Calculated properties

Calculations on Al2PdCuHf2 (C2/m) with r²SCAN yield a mean distance from the Hf site to its 16 nearest neighbours of 3.063 Å.